Computed values

2H-MoS2 (P63/mmc), Cl on S's site next to O on S's site, 2H polytype, at the measured lattice, charge +1, C3v symmetry
functional: HSE06
mean distance from O to 3 Mo neighbours (for the defect's O): 2.043 Å